First-principles data

FeCo5 (space group P-3m1) | r2SCAN+rVV10 | elastic shear modulus: 112 GPa | Young modulus: 286 GPa
orthorhombic-I zirconium oxide (space group Pbca) | DFT (r2SCAN) | B0: 225 GPa; vs experimental value: bulk modulus 290 GPa (OI)
Sc4V23NiGe24 (space group C2) | DFT (PBEsol) | cell volume per atom: 15 Å^3/atom
orthorhombic CaVO3 | HSE06, on the structure from r2SCAN+U | clamped-ion dielectric permittivity ε(∞): 6.01
CdAlAsSe (space group R3m) | r2SCAN+rVV10 | density: 4.86 g/cm3 | decomposition energy (negative if stable): 10 meV per atom | E_coh: 3.36 eV/atom
Hg2GeSiAs4 (space group I-4) | r2SCAN+rVV10 | B0: 67 GPa
La8Ge3Te4S (space group R-3m), v_Te^{×}, Te-rich | r2SCAN+rVV10 | formation energy E_f: 4.6 eV
Ca2Al3Ge (space group Cm) | DFT (r2SCAN) | cell volume per atom: 22 Å^3/atom
La7RhTi8Sb8O48 (space group P312) | r2SCANh | density: 5.67 g/cm3 | decomposition energy (negative if stable): 47 meV per atom
hexagonal Laves phase zirconium dialuminide | DFT (r2SCAN) | spin polarization of the current (negative for minority spin): 0.00 % | min. plasma freq. over all directions: 1.86 eV | largest principal value of the plasma frequency tensor: 2.19 eV | resistivity–mean free path product: 41.0 10⁻¹⁶ Ω m² | resistivity times electron mean free path along the axis where the product is smallest: 37.0 10⁻¹⁶ Ω m² | worst-axis ρλ product: 43.4 10⁻¹⁶ Ω m²
RuPt3 (space group P4/mmm) | DFT (r2SCAN) | cell volume per atom: 15 Å^3/atom
cubic SrZrO3 (space group Pm-3m) | DD-RSH-CAM with spin-orbit coupling | calculated E_gap: 6.1 eV